DFT results

DFT-PBEsol predicts that SiSn(110) [No. 199] (slab thickness 10.1 Å, H-passivated) has a conduction band minimum below the vacuum level of 4.3 eV. vdW-DF predicts that Li6S2Se(101) [No. 139] (slab thickness = 7.9 Å) has a conduction band minimum below the vacuum level of 1.4 eV.